Calculated properties

Formula & Space group & System & Method & Remark & Result \\
\hline
added Zn atom in a-Zn$_2$SiO$_4$ & - & charge state +2, averaged over cells & DFT (r2SCAN) & a learned potential made the glass & Bader charge of Zn in the initial-state minimum before the hop 1.39 e; N↑ − N↓ in the initial state of migration 0.0 μB; shortest interatomic distance to Zn in the initial state of migration 1.94 Å; elastic strain energy of the glass network at the start of migration 3.41 eV \\
interstitial Zn in amorphous SiBCN containing 8% H & - & charge state 0, averaged over cells & DFT (r2SCAN) & the glass is a bond-switching model & Bader charge of Zn at the migration saddle point 0.55 e; total magnetization at the diffusion saddle point 0.0 μB; nearest-neighbor distance of Zn at the transition state of migration 2.09 Å; E$_{strain}$ of the glass (transition state of migration) 2.38 eV \\
bare zinc-blende ZnS(110) & - & surface Zn atom (bonded to 3 S, and to O of the adsorbate; 2.0 Å below the adsorbate-free surface's top heavy atom) beside reacted O3 (split into 3 × O (on S and Zn)), coverage 0.82 per nm² & r²SCAN on r²SCAN+rVV10 geometries & other products may be lower & ground-state q$_{Bader}$(Zn) 1.06 e; Bader atomic charge q(Zn) in the core-hole final state, hole charge counted 1.56 e \\
Mo$_3$Al & Pm$\bar{3}$n, #223 & Zn$_{\mathrm{Mo}}$ defect & DFT (r2SCAN) & - & Zn Bader charge -0.23 e; local magnetic moment on Zn 0 μB; defect relaxation volume 0.6 Å^3; minimum Zn-Mo distance 2.55 Å; minimum Zn-Al distance 2.73 Å \\
MoC & P$\bar{6}$m2, #187 & zinc diffusion via vacancies, on the C sublattice, in a pair with one C vacancy & DFT (r2SCAN) & - & Bader charge on Zn in the most stable configuration -0.30 e; m_Zn, lowest-energy state 0 μB; relaxation volume in the lowest-energy state 9.6 Å^3; d$_{min}$(Zn-Mo) in the lowest-energy configuration 2.32 Å; d$_{min}$(Zn-C) in the lowest-energy configuration 2.81 Å \\
pristine monoclinic ZrO$_2$($\bar{1}$11) & - & Zn atom (bonded to 3 O of the surface) of the adsorbed product of the step ZnEt* → Zn* + Et* (earlier: ZnEt2 dissociates at its bond to Et), surface coverage 0.75 nm⁻² & r²SCAN on r²SCAN+rVV10 geometries & the product may have lower forms & ground-state q$_{Bader}$(Zn) 1.21 e \\
bare wurtzite ZnO(10$\bar{1}$0) surface & - & surface Zn atom (bonded to 3 O, and to O of the adsorbate; level with the adsorbate-free surface's top heavy atom) beside reacted acetic acid (split into C2H3O2 (on Zn) and H (on O)), surface coverage 0.75 nm⁻² & r²SCAN on r²SCAN+rVV10 geometries & other products may be lower & ground-state q$_{Bader}$(Zn) 1.31 e; Bader atomic charge q(Zn) in the core-hole final state, hole charge counted 1.91 e \\